Simulation summary

## Ca3O11S2Te in P1
DFT-r2SCAN results
formation energy: -2.22 eV per atom

## FeGe2S5 in C2221
DFT-r2SCAN results
formation energy: -0.41 eV per atom

## double perovskite Ba2NbO6Sc in Fm-3m
DFT-PBE results
formation energy: -3.12 eV per atom

## MnN2Sb4Th3 in P4/nmm
DFT-r2SCAN results
formation energy: -1.22 eV per atom

## K2Pd3Se4 in Fmmm, no spin
r2SCAN+rVV10 results
formation energy: -0.78 eV per atom

## O7Os2Ta8V2 in Cmmm
DFT-PBE results
formation energy: -1.50 eV per atom

## CuHf2Ni in Amm2
DFT-PBE results
formation energy: -0.30 eV per atom

## EuF6LiY in P312
DFT-r2SCAN results
formation energy: -3.95 eV per atom